Simulation summary

An O atom (bonded to 4 In at 2.09 to 2.26 Å) in amorphous mixed oxide of indium, gallium and zinc in the atomic proportions 10:1:1 (quenched sample no. 2, free of defects) was studied in r2SCAN (remark: such values missed their lab check; a learned potential made the glass), where its ¹⁷O quadrupole coupling C_Q (eQV_zz/h) equals 1.15 MHz and its EFG tensor asymmetry equals 0.69.